Simulation summary

NbIr (space group P4/mmm) / TASK (remark: not checked against measurements; the lattice has imaginary phonons at 295 K in one or more functionals) / Fermi surface area (both spin channels included) 51.9 Å⁻² / average carrier speed at the Fermi level 7.93 ×10⁵ m/s / density of states at the Fermi level 0.712 states/(eV atom)
B19 MoIr (space group Pmma) / DFT-PBEsol (remark: not checked against measurements) / Fermi surface area (both spin channels included) 45.4 Å⁻² / average carrier speed at the Fermi level 6.65 ×10⁵ m/s / density of states at the Fermi level 0.667 states/(eV atom)